Within PET-OMat-S (machine-learned potential), orthorhombic Cd6PtAg (space group Amm2) is found to have a lowest zone-center optical phonon frequency (negative if imaginary) of 31.86 cm-1. Within DFT-PBEsol, monoclinic GeSi3O8 (space group C2/m) is found to have a lowest zone-center optical phonon frequency (negative if imaginary) of 199.3 cm-1, a Tr(κL)/3 at 300 K of 41.30 W m-1 K-1 and an orientation-averaged phonon thermal conductivity at 300 K for isotopically pure material of 42.94 W m-1 K-1. Ba4Bi2O (space group I4mm) was studied in DFT-r2SCAN, where its lowest zone-center optical phonon frequency (negative if imaginary) equals 44.45 cm-1, its Tr(κL)/3 at 300 K equals 1.250 W m-1 K-1, its κL (⊥ c, 300 K) equals 1.504 W m-1 K-1, its c-axis κ_lat at 300 K equals 0.742 W m-1 K-1 and its orientation-averaged phonon thermal conductivity at 300 K for isotopically pure material equals 1.251 W m-1 K-1. orthorhombic Zr2VN3 (space group Immm) was studied in DFT-PBEsol, where its lowest zone-center optical phonon frequency (negative if imaginary) equals 105.2 cm-1.